First-principles data

Cu6SnSb (space group P-6m2) / r2SCAN meta-GGA / net magnetic moment: 0.00 μB/atom
HfS (space group P63/mmc) / r2SCAN meta-GGA / net magnetic moment: 0.00 μB/atom
Y5Th3B20 (space group P1) / r2SCAN meta-GGA / net magnetic moment: 0.00 μB/atom
HgCd3Sb3As2P3 (space group P1) / HSE06 hybrid DFT / net magnetic moment: 0.00 μB/atom